We ran SevenNet-0 (machine-learned potential) on Zr6N (space group P-31m, No. 162) (+1% uniaxial strain along [11-20], other dimensions held) and found that its ΔE vs. the undeformed cell is 0.620 meV per atom and its uniaxial stress (tension positive) is 0.938 GPa. When Na2Ba2UO2S4 (space group P-1, No. 2) is calculated with DFT-PBEsol (remark: without LO-TO splitting), the highest Γ-point phonon frequency is 673 cm-1. When Pt5PbP (space group P4/mmm) is calculated with SG4, the density of states within about 0.2 eV of the Fermi energy is 0.353 states/eV per atom. When NiPtTe10 (space group C2/m) (-2% biaxial strain in the (001) plane) is calculated with HISS, the calculated band gap Eg is 0.00 eV. When a sheet of Sn2SeTe (-1.2% biaxial strain in its plane) is calculated with DFT (r2SCAN), the ΔE vs. the undeformed cell is 2.471 meV per atom and the average in-plane stress (tensile positive) is -1.306 N/m. We ran DFT-PBEsol on Y4SiO8 (space group C2/m, No. 12) (at 3 GPa) and found that its volume per atom is 13.2 Å³/atom. When Y5N (space group R-3m) is calculated with PET-OMAD-S (machine-learned potential) (remark: without LO-TO splitting), the highest Γ-point phonon frequency is 384 cm-1. When InGaAs2 (space group R-3m) (-0.75% biaxial strain in the (11-20) plane) is calculated with CHGNet 0.3.0 (machine-learned potential), the ΔE vs. the undeformed cell is -4.141 meV per atom and the mean in-plane normal stress in the tension-positive convention is -1.008 GPa. We ran DFT (LDA) on AuInSn (space group C2/m) (remark: doubtful: it includes the strain energy of another functional's geometry) and found that its E_form is -0.16 eV per atom. We ran DFT (LDA) on VSn2S3Te2Se (space group Cm, No. 8) and found that its magnetic moment per atom is 0.10 Bohr magnetons per atom. When CdAlSbS (space group R3m) is calculated with PET-OMat-S (machine-learned potential), the volume per atom is 28.1 Å³/atom. We ran DFT (r2SCAN) on B2Al2NP3 (space group P3m1, No. 156) and found that its C44 is 66.56 GPa, its ν (Hill average) is 0.221, its empirical-model Hv is 14.06 GPa, its polycrystalline longitudinal sound velocity is 9.620 km s⁻¹, its transverse elastic wave velocity in the polycrystal is 5.755 km s⁻¹ and its ΘD (elastic) is 796.8 K. We ran DFT (r2SCAN) on L10 NiFe (space group P4/mmm, No. 123) (+1.12% shear strain between [100] and [001]) and found that its magnetic moment per atom is 1.77 Bohr magnetons per atom. In the lab, unstrained Fe0.5Ni0.5 (alloy, Fm-3m) shows a saturation moment per atom of 1.56 μB (single crystal, 300 K, disordered, volume magnetization). When Co2AgCu (space group P4mm, No. 99) is calculated with DFT (LDA), the lowest zone-center optical phonon frequency (negative if imaginary) is 109.9 cm-1. We ran optB88-vdW on BaZn2O3 (space group Immm, No. 71) and found that its electron effective mass is 0.29 m_0. We ran WC on Tl2PBi (space group I-42d, No. 122) and found that its density of states within about 0.2 eV of the Fermi energy is 0.154 states/eV per atom.